Calculated properties

Calculations on Ca$_{3}$CrN$_{3}$ (P6$_{3}$/m, hexagonal) with r²SCAN yield a real part ε$_{1}$ of the complex permittivity for 633 nm light of 8.6 and an imaginary part of the dielectric constant at a wavelength of 633 nm of 4.2.
With r²SCAN, we obtain for Pt3Au2In8 (Cmmm) a Pt 5d PDOS at E$_{F}$ (states/eV/Pt atom) of 0.25, an Au 5d PDOS at E$_{F}$ (states/eV/Au atom) of 0.078, an In 5s PDOS at E$_{F}$ (states/eV/In atom) of 0.10 and an In 5p PDOS at E$_{F}$ (states/eV/In atom) of 0.27.
Calculations on RhPtB (Fdd2, orthorhombic) with r²SCAN yield a DOS at the Fermi level of 0.47 per eV per atom.
With r2SCAN+rVV10 shifted to the HSE06 gap, we obtain for YAgTeSe (P2$_{1}$, monoclinic) a zero-frequency electronic refractive index of 2.93, a high-frequency relative permittivity of 8.61, a refractive index at a wavelength of 589 nm of 3.48, a long-wavelength refractive-index anisotropy of 0.096, a birefringence at a wavelength of 589 nm of 0.016 and a direct absorption edge (α = 1 μm⁻¹) of 2.03 eV.
Calculations on Mn$_{3}$CrO$_{8}$ (P6$_{3}$mc, hexagonal) with r2SCAN+U yield a volume of 10.1 Å^3/atom.
With r2SCAN+U+rVV10, we obtain for Mn3TiO8 (R-3m) a conduction-band effective mass of 1.70 mₑ.
Calculations on Ca$_{3}$YAl$_{8}$ (P3m1, trigonal) with r²SCAN yield a DOS at the Fermi level of 0.50 per eV per atom.
With HSE, we obtain for CsTlOsCl$_{6}$ (C2, monoclinic) a computed electronic band gap of 1.42 eV.
Calculations on Cr$_{3}$Rh$_{2}$Ir$_{3}$ (Immm, orthorhombic) with r²SCAN yield an interband imaginary permittivity ε″ at 3 eV of 30 and an interband imaginary permittivity ε″ at 5 eV of 6.8.
Calculations on C$_{11}$H$_{12}$O$_{7}$S (P2$_{1}$/m, monoclinic) with r2SCAN+rVV10 yield a volume of 9.5 Å^3/atom.
Calculations on AgPuO(PO4) (C2/c) with r²SCAN yield a computed smallest valence-to-conduction band separation at the same k-point of 0.89 eV and a computed band gap with SOC of 0.87 eV.
Calculations on Sr$_{2}$Ti$_{7}$O$_{16}$ (R$\bar{3}$, rhombohedral) with r²SCAN yield a shear modulus of elasticity of 92.0 GPa, an E of 240 GPa, a lateral contraction ratio ν of 0.31, a density of 4.74 g/cc, a bulk modulus (K) of 207 GPa and an elastic anisotropy (universal index) of 0.73.